First-principles data

OsAl [Pm$\bar{3}$m, #221], La substitutional on Al, chemical potentials bounded by the elemental phases or spontaneous vacancy formation, competing compounds not considered
functional: PBEsol on r²SCAN geometries
remark: not checked against measurements
solution energy (Os-rich, La from bulk La): 2.85 eV
solution energy (Al-rich, La from bulk La): 3.56 eV